Simulation summary

hybrid DFT (HSE06) run on Cd6BeCoCr16S32 (space group #156) finished: formation energy = -1.00 eV/atom
DFT (r2SCAN) run on Ac2Ni3O9 (space group #197) finished: formation energy = -1.95 eV/atom
hybrid DFT (HSE06) run on BaCuO2 (space group #62) finished: formation energy = -1.68 eV/atom
r²SCAN+rVV10 run on CuZrSbO5 (space group #14) finished: formation energy = -2.18 eV/atom
DFT (r2SCAN) run on FeNi2Au (space group #63) finished: formation energy = -0.07 eV/atom
r²SCAN+rVV10 run on LaGeO2(PO4) (space group #113) finished: formation energy = -2.63 eV/atom
DFT (r2SCAN) run on FeN (space group P63/mmc) finished: formation energy = -0.03 eV/atom
r²SCAN+U run on Sr2MnMoO6 (space group #14) finished: formation energy = -2.65 eV/atom